DFT results

r2SCAN meta-GGA gives YSnF7 [P2_1] a highest LO frequency of the IR-active modes of 646 1/cm.
r²SCAN+rVV10 gives Ba2MgSb2 [Ibam] a barium phonon band centre of 74 1/cm, a magnesium phonon band centre of 227 1/cm and an antimony phonon band centre of 92 1/cm.
HSE06 hybrid DFT predicts that V4O7F5 [P1] has a high-frequency relative permittivity of 4.03, a n of 2.01, a birefringence of 0.234, a reflectance R (hν < E_g) of 0.112 and an α_el of 23.7 Å³ per formula unit.
HSE06 hybrid DFT gives Ca2MgMnSe4 [P2/m] a high-frequency relative permittivity of 5.79, a n of 2.41, a birefringence of 0.012, a reflectance R (hν < E_g) of 0.170 and an α_el of 27.2 Å³ per formula unit.